Calculated properties

DFT-r2SCAN gives the (100) surface of Sr3Pt4Al4 (I-43m) (ending in 2 Pt over 2 Al) a direction-averaged surface stress (tensile positive) of -0.2 N/m. DFT-r2SCAN predicts that the (010) surface of Bi3GaO6 (Cmc21) (ending in 2 O over O) has a direction-averaged surface stress (tensile positive) of -0.1 N/m. DFT-r2SCAN predicts that L10 IrMn(100) surface (P4/mmm, tetragonal) (outermost layer a half layer of Mn, subsurface Ir) has a direction-averaged surface stress (tensile positive) of 1.6 N/m. DFT-r2SCAN gives ScTe(0001) surface (P6₃/mmc, hexagonal) (outermost layer a half layer of Te, subsurface Sc) a direction-averaged surface stress (tensile positive) of 0.1 N/m.